{"formula": "Au1 Cu1 O2", "sg": "P63/mmc", "xc": "r²SCAN", "crystal density [g/cm³]": 10.37, "cohesive energy of the solid [eV per atom]": 3.74, "electronic density of states at the Fermi level N(E_F) [per eV per atom]": 0.299}
{"formula": "Cs1 F5 Mn1", "sg": "Immm", "xc": "r2SCAN+U", "total magnetic moment per atom [μB/atom]": 0.00}
{"formula": "Cl2 O3 S1", "sg": "P21", "xc": "rev-vdW-DF2", "E_f [eV per atom]": -0.67}
{"formula": "CeNiIrH2", "sg": "P63/mmc", "xc": "r²SCAN", "average volume per atom [Å³/atom]": 13.0}
{"formula": "B1 K1 N2 Na2", "sg": "I4/mmm", "xc": "r2SCAN+rVV10", "crystal density [g/cm³]": 2.29, "energy above the lowest-energy combination of other phases [meV/atom]": -37, "cohesive energy of the solid [eV per atom]": 3.86}
{"formula": "F6 Mn1 Sn2", "sg": "P21/c", "case": "transition: Néel", "xc": "r2SCAN+U fit to orders", "Weiss constant from a fit to ordered spin states [K]": -2}
{"formula": "As2 Ca1 Ru2", "sg": "I4/mmm", "xc": "r²SCAN", "shear modulus [GPa]": 59, "modulus of elasticity in tension [GPa]": 148}
{"formula": "MoSi2-type Au2Al", "sg": "I4/mmm", "xc": "r²SCAN", "B_0 [GPa]": 150}
{"formula": "Cu2 F6 K1 Rb1", "sg": "P4/m", "xc": "r²SCAN", "E_f [eV per atom]": -2.38}
{"formula": "Ag14 Cs2 Mn3", "sg": "R-3m", "xc": "r²SCAN", "average volume per atom [Å³/atom]": 21.0}
{"formula": "Bi3 Ca1 Eu1 Li5", "sg": "I4mm", "xc": "r2SCAN+rVV10", "E_f [eV per atom]": -0.81}
{"formula": "Br2 Mo1 N2", "sg": "C2/m", "xc": "r²SCAN", "crystal density [g/cm³]": 4.13, "energy above the lowest-energy combination of other phases [meV/atom]": 52, "cohesive energy of the solid [eV per atom]": 4.03, "electronic density of states at the Fermi level N(E_F) [per eV per atom]": 0.30}